First-principles data

transition-state theory on r2SCAN+rVV10 run on bare Cu(111), reaction BuPO3H2 → C4H10O3P* + H* (by C-H scission; BuPO3H2 = butylphosphonic acid), 1.48 nm² cell, gas at 10 Pa (remark: this method missed its lab check on sticking probabilities; assumes that the H is carried off; with estimated vibrations) finished: log10 of the site-normalised net rate (s⁻¹) at 150 °C, parallel reactions not considered = -3.2, log10 of the site-normalised net rate (s⁻¹) at 250 °C, parallel reactions not considered = -2.0, log10 of the site-normalised net rate (s⁻¹) at 350 °C, parallel reactions not considered = -1.8, log10 of the site-normalised net rate (s⁻¹) at 450 °C, parallel reactions not considered = -1.7
r2SCAN+rVV10 run on wurtzite-structure Al0.75Sc0.25N with 8.33% of its cation sites occupied by Y, (0001) monodomain film, in-plane biaxial strain +3%, a single quasi-random Al32Sc12Y4N48 configuration (remark: not checked against measurements) finished: stiffness matrix element C11 = 267 GPa, stiffness matrix element C12 = 127 GPa, stiffness matrix element C13 = 125 GPa, stiffness matrix element C33 = 168 GPa, stiffness matrix element C44 = 116 GPa
ωB97M-V/SMD//B3LYP-D4 run on aqueous cleavage of the B-N bond of B(OH)2-NHB(NH2)2 (a cluster model of boron nitride) by acid hydrolysis with H3O⁺, with 3 extra explicit water molecules and 1 M etchant, via an associative route (remark: this method missed its lab check) finished: gas-phase electronic component of the free-energy barrier at 25 °C = 11.6 kJ/mol, implicit solvation term in ΔG‡ (25 °C) = 35.7 kJ/mol, vibrational zero-point term in the activation Gibbs energy at T = 25 °C = -4.6 kJ/mol, thermal enthalpy part of the Gibbs energy barrier at 25 °C = -1.4 kJ/mol, entropic barrier −TΔS‡ at 25 °C = 2.5 kJ/mol
PBEsol on HSE06 geometries run on amorphous InGa3Zn2O8 with an amorphous HfO2 overlayer, O vacancy (charge +2; 2.5 Å into the amorphous InGa3Zn2O8 from the interface; nearest its centre are O at 2.0 Å, O at 2.1 Å and Ga at 2.2 Å) in a stack (remark: atoms' shifts narrowly missed their lab check; one small model of the interface; includes a wider rearrangement of the stack) finished: defect-induced initial-state Ga 2p core-level shift for one atom 2.6 Å from the defect center = 0.65 eV, defect-induced O 1s BE shift without final-state effects (one atom 2.8 Å from the defect center, lower signed value of the 2 site types there) = 0.79 eV, defect-induced initial-state O 1s binding-energy shift for one atom 2.8 Å from the defect center (higher-valued of 2 site types at that distance) = 1.04 eV, defect-induced initial-state Zn 2p core-level shift for one atom 3.0 Å from the defect center = 0.11 eV, defect-induced initial-state O 1s core-level shift for one atom 3.0 Å from the defect center = 0.48 eV, defect-induced initial-state O 1s core-level shift for one atom 3.1 Å from the defect center = 0.51 eV
ωB97M-V//r2SCAN+rVV10 run on pyridine adsorbed on Ge(100)-(2×1), with one OH and one H on each dimer, and every OH on the same side of the row, adsorbed without dissociation, 0.78/nm² (remark: not checked against measurements) finished: adsorption energy, defined as E(adsorbate/surface) − E(surface) − E(free adsorbate) = -0.64 eV
r2SCAN+rVV10 run on Ag(111) with 0.9 Cl per nm² on its terrace, etch step *Ag + *Cl → AgCl(g) (the Ag is an adatom, and takes Cl from the terrace), 1.15 nm² cell (remark: not checked against measurements; the saddle may be that of another motion) finished: E_a = 0.08 eV, transition-state energy relative to the adsorbed products = 0.06 eV, overall activation energy with desorption included, taken as the largest climb from any state to a later one = 2.46 eV
B3LYP-D4/C-PCM run on the aqueous cleavage of the P-O bond of [PH(O)2-OCH2CH3]⁻ by acid hydrolysis with H3O⁺, 3 further explicit waters, etchant at 1 mol/L, direct path with no adduct (remark: this method missed its lab check) finished: Gibbs free energy at 25 °C of the upper point relative to the lower point (points taken from the ωB97M-V barrier) = 104.8 kJ/mol
ωB97X-D3(BJ) run on gaseous ZnMe2(py)⁺, doublet, cation of: dimethyl(pyridine)zinc finished: Hirshfeld partial charge on zinc = 0.55 e, least positive Hirshfeld charge on one methyl ligand = -0.09 e, most positive methyl ligand charge (Hirshfeld) = 0.14 e, Hirshfeld charge on the pyridine ligand = 0.41 e, Hirshfeld spin density on Zn = 0.13, minimum Hirshfeld spin population on a single methyl ligand = 0.17
DFT (PBEsol) run on hydroxylated α-cristobalite SiO2(101) (single silanols, 4.9 OH/nm²), band of the O-H stretch of hydrogen-bonded OH bonded to Si (the 3rd highest in wavenumber of 3 such; one mode per cell) at the reacting site after the step O-H* + Si(nPr)(OMe)3 → O-Si(nPr)(OMe)2* + MeOH, 1.6 nm² surface cell (remark: the product may have lower forms) finished: bond length averaged over the stretching bonds = 1.006 angstrom
r2SCAN+rVV10 on rescaled PBEsol geometries run on Co [P63/mmc], brittle cleavage along a (0001) sheet of In solutes occupying Co lattice sites, In areal density 4.78 nm⁻², i.e. 1 per 4 in-plane primitive cells, uncharged cell, interlayer spacing 1.98 Å at the cut (remark: not checked against measurements) finished: relaxed cleavage energy (sum over both faces) = 3.27 J/m²
HSE06 on r2SCAN geometries run on amorphous InGaZnO4 of low density (5.24 g/cm³), Zn atom (bonded to 4 O at 1.91 to 2.06 Å), defect-free, quenched sample 4 (remark: such values missed their lab check; a learned potential made the glass) finished: ⁶⁷Zn quadrupolar coupling constant C_Q = 21.6 MHz
r2SCAN on HSE06 geometries run on 4H-SiC, complex formed by oxygen in an interstitial position and a nitrogen atom occupying a carbon lattice site, 4H polytype, charge 0, spin 1/2, on the quasi-cubic site of C, about Cs symmetry, nucleus: Si with 4 C at 1.88 to 1.89 Å, 2.71 Å from the atom with the most spin, mean of 2 alike (remark: this charge is never the stable one; the isotropic part lacks core polarization) finished: A_iso(²⁹Si) = -21.3 MHz, axial spin-dipolar term b of the ²⁹Si A-tensor (A∥ = a_iso + 2b) = -0.68 MHz